Simulation summary

L12 AlCo₃
functional: MEAM (force field)
mixing enthalpy (reference states: Al and Co, both in space group Fm3̄m): -338.6 meV per atom